Computed values

1. MnCo5 (P-3m1): DFT-r2SCAN average energy of a set of vacancies 1.51 eV
2. Er6Ag2In (No. 71): DFT-r2SCAN average energy of a set of vacancies 0.89 eV
3. Tm3Ir2Si3 (No. 63): DFT-r2SCAN average energy of a set of vacancies 2.01 eV
4. Fe3Pd5 (Cmmm): DFT-r2SCAN average energy of a set of vacancies 1.34 eV